Computed values

* ZnBeGeSiN<sub>4</sub> (Pmn2<sub>1</sub>, orthorhombic): HSE06 theoretical least direct gap 4.67 eV, density 4.96 g/cm³, energy above competing phases 47 meV/atom
* Ta3N5 (Cmcm): r2SCAN+rVV10 theoretical least direct gap 1.83 eV
* Cd<sub>3</sub>SiO<sub>4</sub>F<sub>2</sub> (Pnma, orthorhombic): HSE06 theoretical least direct gap 3.68 eV, theoretical band gap with spin-orbit coupling 3.68 eV, density 5.62 g/cm³, energy above competing phases -18 meV/atom
* CoCrO<sub>4</sub> (P622, hexagonal): r2SCAN+U+rVV10 theoretical least direct gap 2.01 eV
* Ag<sub>2</sub>HgSiTe<sub>3</sub>Se (Cm, monoclinic): HSE06 theoretical least direct gap 0.93 eV, theoretical band gap with spin-orbit coupling 0.80 eV
* K3Dy(AsO4)2 (P-3m1): HSE06 (remark: 4f levels left out) theoretical least direct gap 5.87 eV, theoretical band gap with spin-orbit coupling 5.75 eV
* Sr<sub>2</sub>LaMoO<sub>5</sub>N (Cmc2<sub>1</sub>, orthorhombic): HSE06 theoretical least direct gap 4.45 eV, theoretical band gap with spin-orbit coupling 4.36 eV
* LiBiTeO<sub>6</sub> (P4<sub>2</sub>nm, tetragonal): HSE06 theoretical least direct gap 1.70 eV
* LaTeCl (Pnma, orthorhombic): r2SCAN+rVV10 theoretical least direct gap 1.18 eV
* NaCaBiMoO6 (Pna21): HSE06 theoretical least direct gap 3.91 eV, theoretical band gap with spin-orbit coupling 3.85 eV
* CuGa3As2Se2 (P-4m2): HSE06 theoretical least direct gap 0.97 eV, theoretical band gap with spin-orbit coupling 0.89 eV
* Na3TaO4 (I-43m): HSE06 theoretical least direct gap 6.46 eV, density 5.34 g/cm³, energy above competing phases 7 meV/atom